DFT results

V3MnFe2C (Fd-3m) by DFT (PBEsol) => volume 10.7 Å³ per atom